Calculated properties

Q: What does HSE06 hybrid DFT give for interstitial Si near the interface of Si4O5N2 on Si(001) (1.6 Å into the Si from interface 1, bonded to 1 N + 1 O + 1 Si at charge +2, bonded to 2 Si at charge -1) (remark: one site in one model; one charge is only metastable; the defect moves or rebonds away from this site; its depth differs with its charge; this method missed its lab check)?
A: The 0/-1 trap level above the valence band edge of amorphous Si₄O₅N₂ is 4.57 eV and the energy from the 0/-1 transition level up to the amorphous Si₄O₅N₂ CBM is 1.43 eV.